Calculated properties

FeIn$_{2}$Si in P6$_{3}$/mmc was studied in PBEsol, where its net spin moment equals 0.2 Bohr magnetons per atom.

YCo$_{2}$SiSb in I4mm was studied in HSE06, where its net spin moment equals 0.6 Bohr magnetons per atom.

Within PBEsol, Y$_{6}$Cr$_{2}$InN$_{3}$ in C2/m (remark: not the ground state) is found to have a net spin moment of 0.7 Bohr magnetons per atom.

CsNdSe2 in R-3m was studied in r2SCAN0, where its net spin moment equals 0.8 Bohr magnetons per atom.

Within r2SCAN+rVV10, CoCuPt$_{8}$ in Cmmm is found to have a net spin moment of 0.4 Bohr magnetons per atom.

Within AM05, MoAu6Zn in P4/mmm (remark: doubtful: a missing or small moment may come from starting with too little spin, or none) is found to have a net spin moment of 0.0 Bohr magnetons per atom.

Within PBEsol, MnAl$_{2}$ in P6/mmm (remark: not the ground state) is found to have a net spin moment of 0.5 Bohr magnetons per atom.

Within r2SCAN+D3(BJ)-ATM, FrOsF6 in R-3m (+2% biaxial strain in the (10-10) plane) is found to have a net spin moment of 0.4 Bohr magnetons per atom.

Within HISS, Mn$_{2}$Co$_{3}$Al in Cmmm (remark: doubtful: the cell isn't fully relaxed) is found to have a net spin moment of 2.3 Bohr magnetons per atom.

L10 MnPd in P4/mmm (uniaxial strain ε = -0.75% along [110]) was studied in HSE06, where its net spin moment equals 0.0 Bohr magnetons per atom.

MnS2 in R-3m was studied in LDA, where its net spin moment equals 0.9 Bohr magnetons per atom.

Sr$_{3}$FeCu$_{2}$O$_{6}$ in C2/m (same cell size and shape as Ca$_{3}$FeCu$_{2}$O$_{6}$) was studied in r²SCAN, where its net spin moment equals 0.3 Bohr magnetons per atom.